Computed values

Formula	Theory	Remark	Adsorption energy referenced to the isolated gas-phase atom (negative if bound) [eV]
a single Co adatom on Co(0001) with Cr in a quarter of its top layer	RPBE	the same calculation in r2SCAN+rVV10 missed its lab check on metal adatoms; the added element's arrangement is assumed	-3.550
single Ge atom adsorbed on the H-passivated Si(100)-2×1 surface with one H per dimer atom	GGA-PBEsol	not checked against measurements	-2.709
single tungsten adatom on the (110) surface of tantalum whose outermost layer is 25 at.% tungsten	GGA-PBEsol	the same calculation in r2SCAN+rVV10 missed its lab check on metal adatoms; the added element's arrangement is assumed	-7.627
single Ag atom adsorbed on Mo(211)	GGA-PBEsol	the same calculation in r2SCAN+rVV10 missed its lab check on metal adatoms	-3.384
lone Co adatom on two epitaxial Zn monolayers strained to the in-plane lattice of the underlying Cu(111)	RPBE	the same calculation in r2SCAN+rVV10 missed its lab check on metal adatoms; the added element's arrangement is assumed	-2.004
Nb_1 on clean GaN(10-10)	r2SCAN+rVV10	this method missed its lab check on metal adatoms; the adatom is metastable, as it's lower once it enters or rearranges the surface	-4.758
single Co adatom on the Ru(0001) surface whose outermost layer is one-quarter Ga	RPBE	the same calculation in r2SCAN+rVV10 missed its lab check on metal adatoms; the added element's arrangement is assumed	-3.381
single V atom adsorbed on Rh(100)	RPBE	the same calculation in r2SCAN+rVV10 missed its lab check on metal adatoms	-5.307
one Ag adatom on strained W(110) (ε$_{xx}$ = ε$_{yy}$ = +3%)	RPBE	the same calculation in r2SCAN+rVV10 missed its lab check on metal adatoms	-2.350
Fe_1 on clean NiAl(110)	r2SCAN+rVV10	this method missed its lab check on metal adatoms	-3.549
single Mg atom adsorbed on Au(111)	r2SCAN+rVV10	this method missed its lab check on metal adatoms	-2.214
a single Pt adatom on monolayer WS2	HSE06+D3(BJ)//r2SCAN+rVV10	the same calculation in r2SCAN+rVV10 missed its lab check on metal adatoms	-2.725
one Sn atom adsorbed on bare β-Mo$_{2}$N-type tetragonal W$_{2}$N(001)	r2SCAN+rVV10	this method missed its lab check on metal adatoms; the slab's magnetism may be an artefact; the surface is metastable, as it has a lower form	-4.942
single Cu adatom on the Al(111) surface whose outermost layer is one-quarter Ni	RPBE	the same calculation in r2SCAN+rVV10 missed its lab check on metal adatoms; the adatom is only metastable, as it can enter the surface; a lower site may have been missed; the adatom is metastable, as it's lower once it enters or rearranges the surface; the clean slab's structure differs between functionals; the added element's arrangement is assumed	-4.031
a single Ir adatom on Nb(100)	GGA-PBEsol	the same calculation in r2SCAN+rVV10 missed its lab check on metal adatoms	-9.438
single Au atom adsorbed on Hf(0001)	GGA-PBEsol	the same calculation in r2SCAN+rVV10 missed its lab check on metal adatoms	-4.836
single O atom adsorbed on Mg(0001)	RPBE	not checked against measurements	-6.947
single Ti atom adsorbed on Ag(110)	r2SCAN+rVV10	this method missed its lab check on metal adatoms; the adatom is metastable, as it's lower once it enters or rearranges the surface	-3.221
Hf/TiN(111) (Ti-terminated, clean), single adatom	r2SCAN+rVV10	this method missed its lab check on metal adatoms; the slab's magnetism may be an artefact	-5.529
Fe_1 on clean InP(110)	r2SCAN+rVV10	this method missed its lab check on metal adatoms; the adatom is metastable, as it's lower once it enters or rearranges the surface; it lies within the top layers, so is no ordinary adatom; functionals disagree on its spin	-2.749
isolated B adatom on clean β-Mo$_{2}$N(001)	rev-vdW-DF2	not checked against measurements	-6.912
S/NiSi(010) (single adatom, clean surface, Pnma setting with b shortest)	r2SCAN+rVV10	not checked against measurements; probably depends on the cell's size; the thin slab distorts; the surface is metastable, as it has a lower form	-5.287
Fe_1 on clean RuAl(110)	RPBE	the same calculation in r2SCAN+rVV10 missed its lab check on metal adatoms	-3.569
Fe_1 on clean InAs(110)	rev-vdW-DF2	the same calculation in r2SCAN+rVV10 missed its lab check on metal adatoms; the adatom is metastable, as it's lower once it enters or rearranges the surface; it lies within the top layers, so is no ordinary adatom; functionals disagree on its spin	-2.669